Q: What does r2SCAN on r2SCAN+rVV10 geometries give for the adsorbed product of the step TaCl5 → TaCl4* + Cl* on pristine cobalt (0001) substrate (coverage 1.19 per nm²) (remark: the product may have lower forms)?
A: The electron work function (EWF) with adsorbate is 4.76 eV.

Task: estimate the HSE06 on r2SCAN geometries result for an O atom (bonded to 4 Zn; 3.96 Å from the defect) at an O vacancy (charge 0; the missing O was bonded to 2 In and 2 Zn; nearest metals Zn at 1.6 Å, In at 1.9 Å, In at 2.4 Å, Zn at 2.6 Å and Ga at 3.3 Å) in amorphous In-Ga-Zn oxide (In:Ga:Zn = 1:1:2) (remark: such values missed their lab check; a learned potential made the glass).
Answer: ¹⁷O quadrupole coupling constant (C_Q) -1.74 MHz

Q: What does r2SCAN+rVV10 give for a top Si atom (originally bonded to 4 O) carrying 3 CF3COO (the surface has 3 H on its O atoms) on amorphous SiO2 with 1.4 free OH per nm² (1.45 nm² cell) (remark: a state may be metastable; another Si also takes a fifth neighbour, which the equation doesn't show; one patch of a glass that a learned potential made; the site is in a strained three-membered ring; the surface is metastable, as it has a lower form)?
A: The Si atom outward displacement is 1.05 Å.

Task: estimate the r2SCAN+rVV10 result for SiHCl3 precursor or reactant on an unpassivated β-Si3N4(0001) surface (coverage 0.67 per nm², intact) (remark: the surface is metastable, as it has a lower form; at best metastable, as a reacted form is lower in r2SCAN+rVV10).
Answer: surface distortion energy 1.26 eV, E(adsorbate in adsorbed geometry) − E(relaxed free adsorbate) 3.37 eV, interaction energy of the deformed adsorbate and surface -7.87 eV, nonlocal correlation contribution to the adsorption energy (dispersion) -0.48 eV, change in zero-point energy upon adsorption 0.04 eV and largest harmonic wavenumber of the adsorbed species 2261 cm^-1

Q: What does harmonic transition-state theory on r2SCAN+rVV10//rev-vdW-DF2 give for the elementary step *SiF3N(CH3)2 → *SiF2N(CH3)2 + *F on tetragonal-phase MoSi2(110) with mixed Mo/Si termination (remark: the same calculation in rev-vdW-DF2 missed its lab check on barriers; DFT didn't follow the whole path)?
A: The log10 of the reaction probability per gas-surface collision at 300 °C is -2.7.

Q: What does DFT (r2SCAN) give for an O atom (bonded to 2 Ga and 2 Zn; to 1 Ga and 2 Zn without the defect; 2.69 Å from the defect) at an O vacancy (charge +2; the missing O was bonded to 1 Ga and 3 Zn; nearest metals Zn at 2.0 Å, Zn at 2.0 Å, Ga at 2.2 Å, Zn at 2.8 Å and Ga at 3.0 Å) in amorphous 1:3:6 indium-gallium-zinc oxide (remark: such values missed their lab check; a learned potential made the glass; includes a lasting rearrangement of the glass)?
A: The ¹⁷O quadrupole coupling constant (C_Q) is 2.37 MHz and the EFG asymmetry parameter η is 0.85.

Task: estimate the rev-vdW-DF2 result for solid Ti(C6H6NO)2(OtBu)2 (C6H6NO has SMILES [O-]Cc1ccccn1) (molecular crystal, space group P21/c, 8 formula units per primitive cell).
Answer: volumetric mass density 1.263 g cm⁻³ and lattice repeat distance along the unique axis 17.659 Å

Task: estimate the r2SCAN+rVV10 result for silicon (100) surface, initially bare with p(2×2) buckled dimers, with 13.5 × 10¹⁴ N atoms/cm² adsorbed (1.18 nm² cell) (remark: a rebuilt layer, which a real surface needn't reach; from a provisional projection).
Answer: average N-Si ICOHP for added N bonded to 3 Si (at least one of them more than 0.6 Å above the N) -7.51 eV and mean ICOBI per N–Si bond for added N coordinated to 3 Si and lying more than 0.6 Å below at least one of them 0.80

Task: estimate the LAK + Landauer transport result for the bcc W Σ7(321)[-111] symmetric tilt GB with Si solute (substituting for W, 1.06 solute atoms per nm²) (remark: the same calculation in r2SCAN missed its lab check on pure metals' clean boundaries; may not be converged).
Answer: solute-induced increase in specific grain boundary resistance 0.24 fΩ m², specific resistance 1.61 fΩ m², average reflection probability R 54.0 % and Landauer G/A 0.3343 ×10¹⁵ S/m²

Q: What does optB88-vdW//rev-vdW-DF2 give for the reaction Hf(CH3O)(MeCp)2(CH3)(NH3)* → Hf(CH3O)(MeCp)2(NH3)* + CH3* on Hf/N-terminated HfN(100) (remark: the same calculation in rev-vdW-DF2 missed its lab check)?
A: The barrier height from the adsorbed reactant to the transition state is 1.34 eV.

Task: estimate the hybrid DFT (HSE06) result for an O atom (bonded to 3 Zr at 2.04 to 2.12 Å; 2.3 Å from the defect's centre; 1.5 Å into the amorphous ZrO2 from the interface) at an O vacancy (charge -2; 1.9 Å into the amorphous ZrO2 from the interface) in a stack of amorphous ZrO2 on amorphous Al2O3 (remark: one small model of the interface; the atoms were relaxed in a higher electronic state).
Answer: ground-state intrinsic atomic orbital charge q_IAO of O -0.75 e

Q: What does r2SCAN ΔSCF on HSE06 geometries give for a Zr atom (bonded to 6 O at 1.98 to 2.25 Å; 2.5 Å from the defect's centre; 6.5 Å into the orthorhombic Hf0.5Zr0.5O2 from the other interface) at an O vacancy (charge +2; 4.5 Å into the orthorhombic Hf0.5Zr0.5O2 from the interface) in a stack of orthorhombic Hf0.5Zr0.5O2(100)/amorphous SiO2 stack (remark: atoms' shifts narrowly missed their lab check; one small model of the interface; the alloy is an ordered stand-in; includes a wider rearrangement of the stack)?
A: The Zr 3d BE shift vs. the same atom without the defect is 0.17 eV.

Task: estimate the rev-vdW-DF2 result for SiH3 adsorbed on Ir(211) precovered with 1.6 acac per nm² (1.82 nm² cell, acac: acetylacetonate) (remark: a bond is so stretched that an adsorbate may be little more than its pieces; the layer rearranges into a higher form than its reference, and a lower one may exist; an adsorbed state may be short-lived; the layer has a lower arrangement that the search missed; the search may have missed a lower arrangement of the layer).
Answer: nearest surface Ir distance from adsorbate Si 2.34 Å, nearest surface Ir distance from adsorbate H 1.66 Å and Si–H bond length in the adsorbate 1.50 Å

Task: estimate the DFT (LDA) result for tetragonal (P42/nmc) Hf0.5Zr0.5O2 with Ga on 3.12% of the cation sites, Sc on 3.12% of the cation sites and compensating vacancies on 1.56% of the O sites (stress-free, one quasi-random Hf15Zr15GaScO63 cell) (remark: the same calculation in r2SCAN+rVV10 missed its lab check).
Answer: mean static dielectric constant at fixed strain 38.5, lowest principal low-frequency permittivity at constant strain, electronic plus ionic 20.9, intermediate principal static κ at fixed strain 46.9 and maximum principal value of the clamped static dielectric tensor (constant strain) 47.8

Q: What does r2SCAN+rVV10 give for the band of the O-H stretch of OH bonded to Al (one mode per cell) at the reacting site after the step O-AlMe(OiPr)* + H2O → O-Al(OH)(OiPr)* + CH4 (earlier: AlMe2(OiPr) monomer binds at O-H and loses Me as CH4) on amorphous InGaZnO4 surface model (OH coverage = 6.9 nm⁻²) (1.2 nm² cell) (remark: such values missed their lab check in r2SCAN+rVV10; one small patch, and a learned potential made the glass; the product may have lower forms)?
A: The harmonic wavenumber is 3910 cm^-1, the Morse estimate of the anharmonic vibrational wave number is 3725 cm^-1 and the harmonic wavenumber after deuteration (H → D) is 2848 cm^-1.

Task: estimate the binary-encounter-Bethe (BEB) theory on G0W0 levels//ωB97X-D3(BJ) result for gaseous WH2F (name: fluorodihydridotungsten) (remark: not checked against measurements).
Answer: Maxwellian EII rate coefficient at kT_e = 2 eV 3.5e-16 m³/s, Maxwellian EII rate coefficient at kT_e = 3 eV 2.4e-15 m³/s, Maxwellian EII rate coefficient at kT_e = 5 eV 1.4e-14 m³/s and Maxwellian EII rate coefficient at kT_e = 10 eV 6.2e-14 m³/s

Q: What does rev-vdW-DF2//r2SCAN+rVV10 give for the reaction I* + H* → HI(g) (recombinative desorption) at facing atoms of two dimer rows (Ge-I and Sn-H) on otherwise hydrogen-covered germanium (001)-(2×1) surface (2.56 nm² cell) (remark: r2SCAN+rVV10 missed its lab check on barriers; a spin crossing wasn't calculated; its electronic state is in doubt; no saddle was found)?
A: The energy barrier is 2.18 eV and the overall reaction barrier, maximum energy rise from any state to a subsequent state, including product desorption is 2.18 eV.

Q: What does LAK with a full core hole on r2SCAN geometries give for an O atom (neighbours Zn at 1.91 Å (which has 4 O), Zn at 1.98 Å (5 O), In at 2.07 Å (6 O), Zn at 2.12 Å (5 O)) in amorphous In-Zn mixed oxide with a molar In-to-Zn ratio of 1:2 (defect-free, quenched sample 2, 1 eV broadening, energy scale calibrated to ZnO's measured peak) (remark: such values missed their lab check; a learned potential made the glass)?
A: The O K-edge absorption threshold (taken at a cross-section of 0.25 Mb) is 532.06 eV, the O K-edge XAS centroid (528–548 eV) is 538.62 eV, the energy of the 1st of 3 peaks in the oxygen K-edge X-ray absorption spectrum is 533.7 eV, the position of the 2nd of 3 oxygen K-edge absorption peaks is 537.2 eV and the energy of the 3rd of 3 peaks in the O K-edge XAS spectrum is 539.3 eV.

Q: What does DFT (r2SCAN) give for Mg_Si at the C core of the vacancy-type Frank partial in silicon carbide (SiC) (P63mc, no. 186) (4H polytype, Burgers vector 1/4[0001], line along ⟨11-20⟩, fault plane (0001), lowest core structure found, one defect per 12.3 Å of line) (remark: this method missed its lab check in Si; the clean core has a lower form, which was corrected for; the core shifts or is rebuilt, so it depends on the defects' spacing)?
A: The Eb to the dislocation (Eb > 0 attractive), EF − E_VBM = 0.57 eV is 3.78 eV and the Eb to the dislocation (Eb > 0 attractive), EF − E_VBM = 1.74 eV is 1.99 eV.

Task: estimate the LAK on r2SCAN geometries result for an O atom (bonded to 3 In and 1 Zn; 3.25 Å from the defect) at an O vacancy holding two H (charge 0; as two H on metals; the missing O was bonded to 4 In; nearest metals In at 2.1 Å, In at 2.3 Å, In at 2.4 Å, In at 2.8 Å and Zn at 3.7 Å) in amorphous In-Zn mixed oxide with a molar In-to-Zn ratio of 2:1 (remark: such values missed their lab check; a learned potential made the glass).
Answer: ¹⁷O quadrupole coupling constant (C_Q) 2.53 MHz

Task: estimate the r2SCAN+rVV10 result for a free-standing (101) film of 8 cation layers cut from polar orthorhombic (Pca21) Hf0.5Zr0.5O2 (polar axis c, Hf and Zr in alternate planes, with 3 HF taken up on each face per 37 Å² cell) (remark: not checked against measurements; it may have no barrier to the lower form; only metastable).
Answer: effective co-ordination number of cation layer 7, counting inwards from the face with positive bound polarisation charge 6.7 and effective co-ordination number of cation layer 8, counting inwards from the face with positive bound polarisation charge 6.3

Q: What does RPBE//r2SCAN+rVV10 give for the reaction AlCl3(g) + H* → AlCl2* + HCl(g) (exchange with a surface group; the molecule's Cl atom bonds to the surface group's H atom, and the rest of the molecule stays on the surface) at a surface N atom on hydrogen-covered AlN(000-1) (H on three top atoms in four, 1.00 nm² cell) (remark: not checked against measurements)?
A: The overall reaction energy ΔE (isolated reactants → isolated products) is 0.08 eV.

Task: estimate the HSE06-D3(BJ)//r2SCAN+rVV10 result for the etch step (*Ge)(*GeH)GeF2 + HF(g) + HF(g) → (*GeH)GeF3 + *GeH + HF(g) (HF breaking the Ge-Ge back bond, with a second HF as the proton's relay; once the site has reacted with 1 HF) on Ge(110) with a single hydrogen atom chemisorbed on each first-layer germanium atom (1.36 nm² cell) (remark: not checked against measurements).
Answer: energy change on co-adsorbing the two unreacted molecules (negative means bound) -0.84 eV, overall reaction energy (isolated reactants to isolated products) -0.44 eV, ΔE_rxn from isolated reactants to adsorbed products (before desorption) -0.74 eV and desorption energy E_des of the volatile product 0.30 eV

Q: What does binary-encounter-Bethe (BEB) theory on G0W0 levels//ωB97X-D3(BJ) give for gaseous P(O)H2 (name: dihydridooxophosphorus) (remark: this method missed its lab check)?
A: The maximum total ionisation cross section by electron impact is 5.66 Å².